KNa3WO5 (C2/m) by r2SCAN+rVV10 => net magnetization 0.00 μB/atom
Rb2NaBiCl6 (Fm-3m) by HSEsol => net magnetization 0.00 μB/atom
Ru2SiZr (Fm-3m, cubic) by r2SCAN+rVV10 => net magnetization 0.00 μB/atom
CaFeN (P42/mmc, tetragonal) by DFT (r2SCAN) => net magnetization 0.00 μB/atom
GaGe2Br4Cl3 (P-1) by r2SCAN+D4 => net magnetization 0.00 μB/atom
O4V3 (I41/amd, tetragonal) by r2SCAN+U => net magnetization 0.00 μB/atom
MgPbRh2 (Fm-3m, cubic) by DFT (r2SCAN) => net magnetization 0.00 μB/atom
potassium tellurite (Cm, monoclinic) by hybrid DFT (HSE06) => net magnetization 0.00 μB/atom
K3O4Sb (I-42m, tetragonal) by DFT (r2SCAN) => net magnetization 0.00 μB/atom
FeMo2O6 (P42/mnm, tetragonal) by DFT (r2SCAN) => net magnetization 0.44 μB/atom
Cl4LiMo (P2/m, monoclinic) by r2SCAN+rVV10 => net magnetization 0.00 μB/atom
Cs2H6NaY (Fm-3m, cubic) by DFT-PBE => net magnetization 0.00 μB/atom
B2C3Th2 (Pnnm, orthorhombic) by DFT (r2SCAN) => net magnetization 0.00 μB/atom
Ca2NbN3 (Cmc21) by DFT-PBE => net magnetization 0.00 μB/atom
MnOSnY (P21/m, monoclinic) by DFT (r2SCAN) => net magnetization 0.00 μB/atom
CuPa2Sn6 (Fm-3m, cubic) by DFT (r2SCAN) => net magnetization 0.00 μB/atom
AgIrPb (Pnma, orthorhombic) by DFT (r2SCAN) => net magnetization 0.00 μB/atom
K2Pt3Se4 (Fmmm, orthorhombic) by DFT (r2SCAN) => net magnetization 0.00 μB/atom
AsBa2O (I4/m, tetragonal) by r2SCAN+rVV10 => net magnetization 0.00 μB/atom
Fe2Li2O11P3 (Cm, monoclinic) by PBE+U => net magnetization 0.00 μB/atom
(H3O)Cl·H2O (Pm, monoclinic) by r2SCAN+rVV10 => net magnetization 0.00 μB/atom
CuGa2GdNiZn (Cmcm, orthorhombic) by r2SCAN+rVV10 (remark: the magnetic order is undecided) => net magnetization 1.24 μB/atom
Cr3Li4O8 (F222, orthorhombic) by DFT (r2SCAN) => net magnetization 0.40 μB/atom
KNaO6V2 (C2/c, monoclinic) by r2SCAN+rVV10 => net magnetization 0.00 μB/atom